DFT results

compound & symmetry & functional & remark & result \\
\hline
V2CrNiIr2Al2 & P-4m2, No. 115 & DFT (r2SCAN) & - & saturation magnetisation μ_0M_s 0.11 T; Fermi-level spin polarization 23 % \\
Cr2FeRhN & Pmm2, No. 25 & DFT (r2SCAN) & - & G 95.6 GPa; Young modulus 242 GPa; Poisson's ratio 0.26; ρ_calc 7.79 g/cm^3; bulk modulus (K) 170 GPa; elastic anisotropy (universal index) 0.15 \\
Ta4AlC2 & Cmcm, No. 63 & DFT (r2SCAN) & - & interband ε2 at 0.5 eV 58; interband ε2 at 0.75 eV 47; interband ε2 at 1 eV 33; interband ε2 at 1.25 eV 24; interband ε2 at 1.5 eV 23; interband ε2 at 2 eV 22 \\
Hf5TiRu4 & P4/mmm, No. 123 & DFT (r2SCAN) & metallic, and in good metals electrons carry most of the heat & K/G 1.88; compressional wave velocity 4.79 km/s; transverse wave speed cT 2.67 km/s; mean sound velocity vm 2.97 km/s; Debye temperature TD 341 K; theoretical minimum κL 0.84 W/(m K) \\
CaHfTeO6 & P-31c, No. 163 & r²SCAN + SOC & - & spin splitting ΔEVB 0.00 meV; k-linear spin-splitting coefficient of the valence band 0.00 eV Å; conduction-band spin splitting 0.00 meV; spin-splitting strength α in the conduction band 0.00 eV Å \\
Au2(Se2O5)(SeO3)2 & C2/c, No. 15 & r²SCAN + SOC & - & spin splitting ΔEVB 0.00 meV; k-linear spin-splitting coefficient of the valence band 0.00 eV Å; conduction-band spin splitting 0.00 meV; spin-splitting strength α in the conduction band 0.00 eV Å \\
BaSrCdAsP & Cmc21, No. 36 & r²SCAN+rVV10 & - & electron effective mass 0.22 m_0 \\
CsNiRuBr6 & P312, No. 149 & r²SCAN+U+rVV10 & - & average volume per atom 33.4 Å3/atom \\
Sc2Ni2Rh4B & I4/mmm, No. 139 & DFT (r2SCAN) & - & ωp 4.32 eV; root-mean-square Fermi velocity 4.77 ×10⁵ m/s; λ × ρ0 13.1 ×10⁻¹⁶ Ω m²; ωp,min 3.68 eV; max. plasma freq. 4.61 eV; resistivity × MFP along the best axis 11.6 ×10⁻¹⁶ Ω m² \\
FrRuCl6 & R-3m, No. 166 & r²SCAN+rVV10 & - & n-type DOS effective mass 2.8 m_0; effective conduction band density of states (300 K) 1.2e+20 per cm³; ΔE to next CB (same spin) 0.12 eV; effective hole mass 2.4 m_0; m*_DOS,h 3.4 m_0; hole effective density of states (Nv) at room temperature 1.5e+20 per cm³ \\
wolframite-type GaTaO4 & P2/c, No. 13 & DFT (r2SCAN) & - & ∂Eg/∂p 18.3 meV/GPa; calculated derivative of the band gap with respect to ln V -4.05 eV; calculated direct band gap deformation potential ∂Eg,dir/∂ln V -4.57 eV; bulk modulus (K) 221 GPa \\
tetragonal Cu2CdGeSe4 & - & DFT (r2SCAN) & - & electric field gradient (EFG) Vzz at germanium nuclei -0.40 ×10²¹ V/m²; EFG asymmetry (Ge) 0.00; unsigned quadrupole coupling constant (QCC) of Ge 1.91 MHz; frequency of the uppermost Ge NQR line 0.318 MHz; electric field gradient (EFG) Vzz at selenium nuclei 27.4 ×10²¹ V/m²; EFG asymmetry (Se) 0.25 \\
Y4Rh7Bi6 & Im-3m, No. 229 & DFT (r2SCAN) & - & average Bader charge of Y 1.72 e; average Bader charge of Rh -0.77 e; average Bader charge of Bi -0.25 e \\
Li2AgNiCl6 & P1, No. 1 & r²SCAN+U & - & electric field gradient (EFG) Vzz at silver nuclei -8.53 ×10²¹ V/m²; EFG asymmetry (Ag) 0.04; electric field gradient (EFG) Vzz at nickel nuclei -4.73 ×10²¹ V/m²; EFG asymmetry (Ni) 0.21; unsigned quadrupole coupling constant (QCC) of Ni 18.5 MHz; frequency of the uppermost Ni NQR line 9.34 MHz \\
Mn3FeRh2As3 & Amm2, No. 38 & DFT (r2SCAN) & - & bulk resistivity times mean free path along the axis where the product is largest 34.7 ×10⁻¹⁶ Ω m²; current spin polarisation P 21 % \\
Ba3ZnIn & P21/c, No. 14 & DFT (r2SCAN) & - & 5p-projected electron count per Ba site in the occupied bands 6.0; centroid of the occupied Ba 5p PDOS (EF = 0) -14.47 eV; 3d-projected electron count per Zn site in the occupied bands 10; centroid of the occupied Zn 3d PDOS (EF = 0) -7.28 eV; 5s-projected electron count per In site in the occupied bands 1.6; centroid of the occupied In 5s PDOS (EF = 0) -5.04 eV \\